| Crystal | Symmetry | Theory | Remark | Result | experiment |
|---|---|---|---|---|---|
| Br3INb2O2 | P1 | r2SCAN+D3(BJ) | without LO-TO splitting | highest zone-center phonon 503 cm-1 | - |
| In3Mg | Pm-3m | DFT-LDA | - | volume 22.8 Å³/atom | - |
| Au3GaSb2 | I4/mmm | GGA-PBEsol | - | volume 21.7 Å³/atom | - |
| AlCu | P4mm | r²SCAN | - | density 5.684 g/cm³; mean distance to the nearest neighbour 2.548 Å; lattice constant a 2.825 Å; lattice constant c 13.26 Å; mean distance from the Cu site to its 12 nearest neighbours 2.641 Å | AlCu (η, C2/m): density = 5.31 g/cm³ |